Simulation summary

compound, case, theory, remark, result
gaseous butylamine (BuNH2), "C atom (bonded to 2 H and 2 C; C-C 1.52 Å), isolated molecule", PBEsol ΔSCF on r²SCAN+rVV10 geometries, -, "C 1s binding energy (referenced to the vacuum level, calibrated to one measured line) 290.64 eV; ΔBE(C 1s) vs. gas-phase CH4 (reference C bonded to 4 H) -0.20 eV"
fluorinated monoclinic HfO2(-111) surface (18.3 F/nm²), "C atom (bonded to O and Mo; one of 6 alike) of intact adsorbed Mo(CO)6, areal coverage of 0.76 per square nanometer", r²SCAN ΔSCF on r²SCAN+rVV10 geometries, "its lab check passed, but had no case like this; the surface is metastable, as it has a lower form; a bond of the surface opens", C 1s core-electron binding energy (CEBE) from the adsorbate-free substrate's vacuum level on a scale anchored to one measured line 293.28 eV
gaseous propionic acid (EtCOOH), "C atom (bonded to 2 O and C), free gas-phase molecule", PBEsol ΔSCF on r²SCAN+rVV10 geometries, -, "C 1s binding energy (referenced to the vacuum level, calibrated to one measured line) 294.87 eV; ΔBE(C 1s) vs. gas-phase CH4 (reference C bonded to 4 H) 4.03 eV"
"silanol-terminated SiO2 (α-cristobalite, (101) face) with 4.9 single ≡Si–OH sites per nm²", "C atom (in C6H16NSi; bonded to 3 H and C; one of 2 alike) of the adsorbed product of the step O-H* + SiMe3(NEt2) → O-SiMe2(NEt2)* + CH4, areal coverage of 0.61 per square nanometer", r²SCAN ΔSCF on r²SCAN+rVV10 geometries, "its lab check passed, but had no case like this; the product may have lower forms", C 1s core-electron binding energy (CEBE) from the adsorbate-free substrate's vacuum level on a scale anchored to one measured line 290.33 eV
bare GaAs(110) surface, "C atom (bonded to H, N and C; one of 2 alike) of intact adsorbed pyridine, areal coverage of 0.74 per square nanometer", HSE06 ΔSCF on r²SCAN+rVV10 geometries, "its lab check passed, but had no case like this; less sure, as electrons probably drifted into a level that the hole pulls down", C 1s core-electron binding energy (CEBE) from the adsorbate-free substrate's vacuum level on a scale anchored to one measured line 291.12 eV
clean Si-Co-Si trilayer-terminated CoSi2(111), "C atom (bonded to 2 H and 2 C; one of 2 alike) of intact adsorbed BuSH, areal coverage of 0.91 per square nanometer", RPBE ΔSCF on r²SCAN+rVV10 geometries, "its lab check passed, but had no case like this; the hole is probably overscreened in this small cell", C 1s core-level binding energy relative to EF (calibrated against one experimental peak) 284.83 eV
"bare, unpassivated (0001) surface of the α polymorph of Al2O3", "C atom (in C9H24HfN3; bonded to 3 H and C; 2.9 Å above the adsorbate-free surface's top heavy atom) of the adsorbed product of the step Hf(NEtMe)4 → Hf(NEtMe)3* + NEtMe*, areal coverage of 0.73 per square nanometer", HSE06 ΔSCF on r²SCAN+rVV10 geometries, "its lab check passed, but had no case like this; the product may have lower forms", C 1s core-electron binding energy (CEBE) from the adsorbate-free substrate's vacuum level on a scale anchored to one measured line 288.94 eV
gaseous trimethyl(trimethylphosphine)gold (AuMe3(PMe3)), "C atom (bonded to 3 H and P; one of 3 alike), free gas-phase molecule", r²SCAN ΔSCF on r²SCAN+rVV10 geometries, "its lab check passed, but lacked some of these elements", "C 1s binding energy (referenced to the vacuum level, calibrated to one measured line) 290.82 eV; ΔBE(C 1s) vs. gas-phase CH4 (reference C bonded to 4 H) -0.02 eV; initial-state contribution to the carbon 1s chemical shift from carbon with 4 bonded hydrogen neighbours in CH4 vapour 1.12 eV; final-state relaxation contribution to the C 1s chemical shift from carbon bonded to 4 hydrogen atoms in the free CH4 molecule -1.14 eV"
bare β-Si3N4 (0001) surface, "C atom (bonded to H and 2 C, and to Si of the surface) of intact adsorbed acetylacetone (enol), areal coverage of 0.67 per square nanometer", r²SCAN ΔSCF on r²SCAN+rVV10 geometries, "its lab check passed, but had no case like this; the surface is metastable, as it has a lower form; at best metastable, as a reacted form is lower", C 1s core-electron binding energy (CEBE) from the adsorbate-free substrate's vacuum level on a scale anchored to one measured line 290.92 eV
bare AlN(10-10), "C atom (in CH3; bonded to 3 H, and to Al of the surface) of reacted AlMe3 (split into C2H6Al (on Al and N) and CH3 (on Al)), coverage 1.08 per nm²", PBEsol ΔSCF on r²SCAN+rVV10 geometries, "its lab check passed, but had no case like this; other products may be lower", C 1s core-electron binding energy (CEBE) from the adsorbate-free substrate's vacuum level on a scale anchored to one measured line 287.89 eV
am-InGaZnO4 with a surface OH concentration of 6.9 per nm², "C atom (in C5HF6O2; bonded to H and 2 C) of reacted hexafluoroacetylacetone (enol) (split into C5HF6O2 (on Ga) and H (on O)), areal coverage of 0.86 per square nanometer", r²SCAN ΔSCF on r²SCAN+rVV10 geometries, "its lab check passed, but had no case like this; one small patch, and a learned potential made the glass; the surface is metastable, as it has a lower form; other products may be lower; less sure, as electrons probably drifted into a level that the hole pulls down", C 1s core-electron binding energy (CEBE) from the adsorbate-free substrate's vacuum level on a scale anchored to one measured line 290.12 eV
"hydroxylated anatase TiO2(001), with 4.7 terminal OH per nm²", "C atom (in C11H24HfN3; bonded to 3 H and N; one of 6 alike) of reacted HfCp(NMe2)3 (turned into C11H24HfN3 (with H from the slab, on O)), coverage 0.78 per nm²", HSE06 ΔSCF on r²SCAN+rVV10 geometries, "its lab check passed, but had no case like this; the real surface's full reconstruction is left out; other products may be lower", C 1s core-electron binding energy (CEBE) from the adsorbate-free substrate's vacuum level on a scale anchored to one measured line 290.61 eV
clean Si(100)-p(2×2) with buckled dimers, "C atom (bonded to H, C and S, and to Si of the surface; one of 2 alike) of intact adsorbed thiophene, areal coverage of 0.85 per square nanometer", r²SCAN ΔSCF on r²SCAN+rVV10 geometries, "its lab check passed, but had no case like this", C 1s core-electron binding energy (CEBE) from the adsorbate-free substrate's vacuum level on a scale anchored to one measured line 289.63 eV
Al2O3 on (0001)-oriented SiC (4H polytype), mean line of the regular C atoms inside the 4H-SiC in a stack, HSE06 ΔSCF, one small model of the interface, binding-energy separation between the C 1s core level and the 4H-SiC VBM (calibrated with one measured line) 281.50 eV
gaseous tetraethyltin (SnEt4), "C atom (bonded to 2 H, C and Sn; one of 4 alike), isolated molecule", HSE06 ΔSCF on r²SCAN+rVV10 geometries, -, "C 1s binding energy (referenced to the vacuum level, calibrated to one measured line) 289.50 eV; ΔBE(C 1s) vs. gas-phase CH4 (reference C bonded to 4 H) -1.34 eV"
gaseous bis(tert-butyl)tellurium (Te(tBu)2), "C atom (bonded to 3 C and Te; one of 2 alike), free gas-phase molecule", HSE06 ΔSCF on r²SCAN+rVV10 geometries, "its lab check passed, but lacked some of these elements", "C 1s binding energy (referenced to the vacuum level, calibrated to one measured line) 290.59 eV; ΔBE(C 1s) vs. gas-phase CH4 (reference C bonded to 4 H) -0.25 eV"
adsorbate-free W (110) facet, "C atom (in C6H15NSi; bonded to 2 H and C, and to 2 W of the surface) of reacted SiH3(NiPr2) (split into C6H16NSi (on W) and H (on W)), areal coverage of 0.88 per square nanometer", RPBE ΔSCF on r²SCAN+rVV10 geometries, "its lab check passed, but had no case like this; other products may be lower", C 1s core-level binding energy relative to EF (calibrated against one experimental peak) 284.01 eV
bare TiN(100) surface, "C atom (in C3H8N; bonded to 3 H and N) of the adsorbed product of the step Hf(NEtMe)4 → Hf(NEtMe)3* + NEtMe*, areal coverage of 0.86 per square nanometer", PBEsol ΔSCF on r²SCAN+rVV10 geometries, "its lab check passed, but had no case like this; the product may have lower forms; the hole is probably overscreened in this small cell", C 1s core-level binding energy relative to EF (calibrated against one experimental peak) 286.08 eV
"Ir(111), with a quarter layer of O in fcc hollows (2×2)", "C atom (in C2H5; bonded to 3 H and C; one of 2 alike) of reacted GaEt3 (split into C2H5Ga (on Ir and O), C2H5 (on O) and C2H5 (on Ir)), coverage 0.98 per nm²", RPBE ΔSCF on r²SCAN+rVV10 geometries, "its lab check passed, but had no case like this; other products may be lower", C 1s core-level binding energy relative to EF (calibrated against one experimental peak) 283.57 eV
bare Ru(0001), "C atom (in C3H7Cl2Si; bonded to 2 H, C and Si) of reacted Si(nPr)Cl3 (split into C3H7Cl2Si (on Ru) and Cl (on Ru)), coverage 0.99 per nm²", RPBE ΔSCF on r²SCAN+rVV10 geometries, "its lab check passed, but had no case like this; other products may be lower", C 1s core-level binding energy relative to EF (calibrated against one experimental peak) 284.03 eV
surface-hydroxylated bixbyite-structured In2O3(111) bearing 3.4 bridge-bonded OH per nm², "C atom (in C9H24HfN3; bonded to 3 H and C; one of 3 alike) of the adsorbed product of the step O-H* + Hf(NEtMe)4 → O-Hf(NEtMe)3* + HNEtMe, areal coverage of 0.56 per square nanometer", HSE06 ΔSCF on r²SCAN+rVV10 geometries, "its lab check passed, but had no case like this; the product may have lower forms", C 1s core-electron binding energy (CEBE) from the adsorbate-free substrate's vacuum level on a scale anchored to one measured line 288.68 eV
clean C54-TiSi2(001) slab, "C atom (in C3H9Si; bonded to 3 H and Si, and to Ti of the surface) of reacted SiMe3Cl (split into C3H9Si (on Si and Ti) and Cl (on Ti)), areal coverage of 0.64 per square nanometer", PBEsol ΔSCF on r²SCAN+rVV10 geometries, "its lab check passed, but had no case like this; the thin slab distorts; the surface is metastable, as it has a lower form; other products may be lower", C 1s core-level binding energy relative to EF (calibrated against one experimental peak) 284.56 eV
"gaseous N,N'-di-tert-butylacetamidine (HtBu-amd)", "C atom (bonded to N and 3 C; C-N 1.46 Å, C-C 1.53 to 1.54 Å), free gas-phase molecule", HSE06 ΔSCF on r²SCAN+rVV10 geometries, -, "C 1s binding energy (referenced to the vacuum level, calibrated to one measured line) 291.00 eV; ΔBE(C 1s) vs. gas-phase CH4 (reference C bonded to 4 H) 0.16 eV"
"Mo(110), with half a layer of O in threefold hollows (2×1)", "C atom (in C2H5O; bonded to 3 H and C) of reacted SiMe3(OEt) (split into C3H9Si (on O) and C2H5O (on Mo)), coverage 0.89 per nm²", PBEsol ΔSCF on r²SCAN+rVV10 geometries, "its lab check passed, but had no case like this; other products may be lower", C 1s core-level binding energy relative to EF (calibrated against one experimental peak) 284.96 eV
bare Al(111), "C atom (in C2H5; bonded to 2 H and C, and to Al of the surface) of reacted ZnEt2 (split into C2H5Zn (on Al) and C2H5 (on Al)), coverage 0.91 per nm²", PBEsol ΔSCF on r²SCAN+rVV10 geometries, "its lab check passed, but had no case like this; other products may be lower", C 1s core-level binding energy relative to EF (calibrated against one experimental peak) 283.28 eV
bare hexagonal La2O3(0001), "C atom (in C2H6N; bonded to 3 H and N, and to La of the surface) of the adsorbed product of the step SiMe3(NMe2) → SiMe3* + NMe2*, coverage 0.83 per nm²", PBEsol ΔSCF on r²SCAN+rVV10 geometries, "its lab check passed, but had no case like this; the product may have lower forms; a little less sure, as it converged slowly", C 1s core-electron binding energy (CEBE) from the adsorbate-free substrate's vacuum level on a scale anchored to one measured line 290.24 eV
adsorbate-free Rh (111) facet, "C atom (bonded to O and Co, and to 3 Rh of the surface; one of 2 alike) of intact adsorbed dicobalt hexacarbonyl tert-butylacetylene, areal coverage of 1.01 per square nanometer", RPBE ΔSCF on r²SCAN+rVV10 geometries, "its lab check passed, but had no case like this; at best metastable, as a reacted form is lower", C 1s core-level binding energy relative to EF (calibrated against one experimental peak) 285.40 eV
gaseous trimethoxyphosphine (P(OMe)3), "C atom (bonded to 3 H and O; one of 3 alike), free gas-phase molecule", r²SCAN ΔSCF on r²SCAN+rVV10 geometries, -, "C 1s binding energy (referenced to the vacuum level, calibrated to one measured line) 292.33 eV; ΔBE(C 1s) vs. gas-phase CH4 (reference C bonded to 4 H) 1.49 eV; initial-state contribution to the carbon 1s chemical shift from carbon with 4 bonded hydrogen neighbours in CH4 vapour 1.96 eV; final-state relaxation contribution to the C 1s chemical shift from carbon bonded to 4 hydrogen atoms in the free CH4 molecule -0.47 eV"
"bare NiSi(010), in the setting Pnma, whose b is the shortest axis", "C atom (in C2H5S; bonded to 2 H, C and S) of reacted EtSH (split into C2H5S (on Si) and H (on Si)), coverage 0.89 per nm²", RPBE ΔSCF on r²SCAN+rVV10 geometries, "its lab check passed, but had no case like this; the thin slab distorts; the surface is metastable, as it has a lower form; other products may be lower", C 1s core-level binding energy relative to EF (calibrated against one experimental peak) 284.96 eV
bare monoclinic ZrO2(-111), "C atom (in C4F4; bonded to 2 C and F) of reacted hexafluorobutadiene (split into C4F4 (on O and Zr) and 2 × F (on Zr)), coverage 0.75 per nm²", HSE06 ΔSCF on r²SCAN+rVV10 geometries, "its lab check passed, but had no case like this; other products may be lower", C 1s core-electron binding energy (CEBE) from the adsorbate-free substrate's vacuum level on a scale anchored to one measured line 292.56 eV
adsorbate-free Co (0001) facet, "C atom (in CH3; bonded to 3 H, and to 3 Co of the surface; one of 2 alike) of reacted GaMe3 (split into CH3Ga (on Co) and 2 × CH3 (on Co)), areal coverage of 1.19 per square nanometer", RPBE ΔSCF on r²SCAN+rVV10 geometries, "its lab check passed, but had no case like this; other products may be lower", C 1s core-level binding energy relative to EF (calibrated against one experimental peak) 283.95 eV
bare RuAl(110) surface, "C atom (bonded to 3 H and C; one of 2 alike) of intact adsorbed tricarbonyl(2,3-dimethylbutadiene)ruthenium, areal coverage of 1.00 per square nanometer", PBEsol ΔSCF on r²SCAN+rVV10 geometries, "its lab check passed, but had no case like this; at best metastable, as a reacted form is lower; the hole is probably overscreened in this small cell; a charge-transfer final state, so the main line may lie higher", C 1s core-level binding energy relative to EF (calibrated against one experimental peak) 284.81 eV